Simulation summary

| formula | symmetry | system | theory | remark | result |
|---|---|---|---|---|---|
| amorphous InGaZnO4 (cooled at 270 K/ps) | - | In atom (with a share of the trapped electrons; neighbours O at 2.15, 2.25, 2.31 and 2.47 Å; nearest metal In at 3.02 Å; 2.59 Å from the defect) at interstitial H (charge -1; as a hydroxyl; nearest metals Zn at 2.3 Å, In at 2.5 Å, In at 2.6 Å, In at 2.7 Å and In at 2.9 Å) | r²SCAN ΔSCF | not checked against measurements; a learned potential made the glass; metals trap two of the electrons, and in HSE06 such forms are almost never as stable as charge +1; without the cell's charged background, about 0.2 eV higher per unit of positive charge | core-level In 3d binding-energy shift (relative to its element's mean in the defect-free film) -0.14 eV |
| bixbyite In$_{2}$O$_{3}$ | Ia$\bar{3}$ | Hf at the In position (Hf$_{In}$), charge +1, on the In site with 6 O at 2.13 to 2.23 Å, atom: In with 6 O at 2.17 to 2.24 Å, 3.4 Å from the defect | r²SCAN ΔSCF | such values missed their lab check, which had only other elements | core-level In 3d binding-energy shift (relative to the same site in the perfect crystal) 0.45 eV; core-level In 3d binding-energy shift (relative to the mean over In's sites in the perfect crystal) 0.41 eV; initial-state part of the In 3d shift (relative to the same site in the perfect crystal) 0.45 eV; final-state (screening) part of the In 3d shift (relative to the same site in the perfect crystal) 0.00 eV |